Q: What does PBEsol give for ScZn2Te3H (P-6m2) (on the lattice of ScZn2Te3F)?
A: The avg. NN distance r$_{NN}$ is 2.670 Å and the average of the 3 shortest interatomic distances from the H site is 2.270 Å.

Q: What does PBEsol give for HfTiV2O8 (Pm) (-3% biaxial strain in the (001) plane, other dimensions held)?
A: The avg. NN distance r$_{NN}$ is 1.819 Å, the min. Hf–1NN distance is 1.918 Å and the maximum distance from Hf to its first-shell neighbors is 2.094 Å.

Q: What does PBE give for K$_4$BePAs (#160) (+1.12% shear deformation between [1$\bar{1}$00] and [0001])?
A: The avg. NN distance r$_{NN}$ is 2.783 Å, the min. Be–1NN distance is 1.990 Å and the maximum distance from Be to its first-shell neighbors is 2.096 Å.

Task: estimate the PBEsol result for Zr3TiO8 (C222) (-2.25% biaxial strain in the (100) plane, other dimensions held).
Answer: avg. NN distance r$_{NN}$ 1.978 Å, min. Ti–1NN distance 1.928 Å and maximum distance from Ti to its first-shell neighbors 1.994 Å

Q: What does PBEsol give for MnFe$_3$Ni$_4$ (#10) (biaxially strained by +1.5% in the (001) plane, cell otherwise fixed)?
A: The avg. NN distance r$_{NN}$ is 2.472 Å, the min. Mn–1NN distance is 2.496 Å and the maximum distance from Mn to its first-shell neighbors is 2.522 Å.

Task: estimate the PBE result for a sheet of ZrTiBi2Br2.
Answer: avg. NN distance r$_{NN}$ 2.760 Å, distance between the outermost atomic planes 4.313 Å, lattice constant a 3.352 Å, b-axis length 6.836 Å and average of the 3 shortest interatomic distances from the Bi site 3.028 Å

Task: estimate the PBE result for PdCuTi4 (P4/mmm) (on the lattice of PdCuAl4).
Answer: avg. NN distance r$_{NN}$ 2.534 Å and average of the 10 shortest interatomic distances from the Ti site 2.791 Å

Q: What does PBEsol give for Ba3ReH7 (P63/mmc) (on the lattice of Sr3ReH7)?
A: The avg. NN distance r$_{NN}$ is 2.026 Å and the d$_{avg}$ (Ba site to first-shell neighbours) is 2.632 Å.